Computed values

Q: What does DD-r2SCAN give for Os on Ti's site in rutile TiO2 (P42/mnm) (net spin 1 μB at charge -1 and 0 μB at charge -2) (remark: the spin is unsure; depends on the cell's size; such barriers missed their lab check, and real ones can be far lower)?
A: The classical barrier for electron capture at charge state -1 (configuration-coordinate diagram) is 0.00 eV and the Marcus-theory energy barrier to electron capture, initial charge -1 is 0.00 eV.

Task: estimate the DD-r2SCAN result for the Fe interstitial in corundum (Al2O3) (N↑ − N↓ equivalent to 1 μB at q = -1 and 2 μB at q = -2) (remark: one charge is never the lowest (negative U); the spin is unsure).
Answer: mass-weighted displacement ΔQ between charge states -1 and -2 6.38 amu^½ Å and maximum atomic displacement between charge states -1 and -2 0.69 Å

Q: What does r2SCAN with a full core hole give for an O atom (neighbours Ga at 1.90 Å (which has 4 O), Zn at 1.96 Å (5 O), In at 2.07 Å (4 O); 2.66 Å from the defect) at an O vacancy (charge 0; the missing O was bonded to 4 In; nearest metals In at 2.0 Å, In at 2.1 Å, In at 2.5 Å, In at 2.5 Å and Ga at 3.5 Å) in low-density a-InGaZnO4 model with ρ = 5.53 g·cm⁻³ (broadening width 1 eV, energies corrected to reproduce the experimental peak in ZnO) (remark: not checked against measurements; a learned potential made the glass)?
A: The O K-edge σ_abs at peak 1 of 3 is 1.21 Mb, the cross section at the 2nd of 3 maxima in the O K-edge NEXAFS is 0.88 Mb and the absolute height of the 3rd of 3 oxygen K-edge absorption peaks is 0.39 Mb.

Task: estimate the r2SCAN result for an extra Au atom in amorphous HfO2 (charge -1, mean over cells' lowest sites) (remark: this method missed its lab check; a learned potential made the glass).
Answer: nearest-neighbour distance from Au 2.54 Å

Task: estimate the r2SCAN ΔSCF on HSE06 geometries result for an O atom (bonded to 2 Al at 1.68 to 1.70 Å with an angle of 164°; 3.0 Å from the defect's centre; 4.8 Å into the amorphous Al2O3 from the interface) at an O vacancy with added 2 H (charge 0; 2.2 Å into the amorphous Al2O3 from the interface) in a stack of a-Al2O3-coated a-SiO2 (remark: atoms' shifts narrowly missed their lab check; one small model of the interface).
Answer: O 1s core-level shift with respect to the mean binding energy in the interior of a-Al2O3 without the defect -1.23 eV

Q: What does harmonic transition-state theory on RPBE//rev-vdW-DF2 give for the CH3* → CH2* + H* step on CoAl(110) with Al/Co termination and a CH3 precoverage of 7.7 nm⁻² (surface cell area 0.91 nm²)?
A: The log10 of the backward rate constant in site⁻¹ s⁻¹ at 300 °C and unit coverages is 9.8.

Q: What does HSE06 on r2SCAN+rVV10 geometries give for monoclinic Hf0.5Zr0.5O2, space group P21/c, doped with aluminum (6.25% of cation sites) and containing 1.56% compensating oxygen vacancies (Hf15Zr15Al2O63 SQS supercell, one configuration, matched to the polar phase's (001) plane at +1% biaxial strain, own lowest-energy orientation) (remark: not checked against measurements)?
A: The theoretical electronic band gap (counting any defect levels) is 5.42 eV.

Task: estimate the RPBE//rev-vdW-DF2 result for the reaction CH3CH2OH* → CH3CH2O* + H* on Mo(110) precovered with 1.7 PhEt per nm² (1.75 nm² cell, PhEt: ethylbenzene) (remark: the search may have missed a lower arrangement of the layer; the reactant is unbound in this method, so this means little).
Answer: forward activation barrier from the adsorbed reactant 0.33 eV

Task: estimate the CCSD(T)//ωB97X-D3(BJ) result for the homogeneous gas-phase silylation step RuOF4 + SiH2Cl2 → RuO(SiHCl2)F3 + HF (remark: not checked against measurements; a species has a lower, rearranged form).
Answer: molar reaction enthalpy ΔrH at T = 298 K -109.0 kJ/mol

Q: What does LAK on r2SCAN geometries give for a Ga atom (bonded to 4 O at 1.81 to 1.86 Å) (the lower in coupling of 2 such) in non-crystalline Ga-Zn oxide of metal composition Ga:Zn = 5:1 (non-defective cell, melt-quench realization 5) (remark: such values missed their lab check; a learned potential made the glass)?
A: The NQCC C_Q for Ga-71 is -10.8 MHz.

Q: What does rev-vdW-DF2 give for the reaction SiCl4* → SiCl3* + Cl* on Si-terminated tetragonal WSi2(112) precovered with 12.1 O per nm² (1.24 nm² cell) (remark: the barrier may be too high, as the path starts above the reactants' lowest state; the surface itself rearranges; the layer rearranges into a higher form than its reference, and a lower one may exist; may include a further rebuilding of the surface; the barrier may be too low, as DFT didn't follow the whole path)?
A: The breaking Cl-Si bond distance at the TS is 2.80 Å, the transition-state imaginary-mode wavenumber with immobile slab atoms, sign dropped is 41 1/cm, the Bader charge on the adsorbate in the transition state (net) is -0.55 e and the E_ZPE(TS) − E_ZPE(IS) is -0.04 eV.

Q: What does r2SCAN+rVV10 give for a loss peak (mostly the Si-H stretch of SiH bonded to three Si) in the infrared difference spectrum (after less before, reacting groups only, field normal to the surface, 20 cm-1 line width) of the step Cl* + H* → HCl(g) (at neighbouring atoms of two dimers in one row (Si-Cl and Si-H)) on otherwise clean Si0.75Ge0.25(001)-2×1 (2.4 nm² cell) (remark: not checked against measurements; the product may have lower forms)?
A: The loss of infrared intensity per cell, expressed as that of a single line of equal height is 11 km/mol.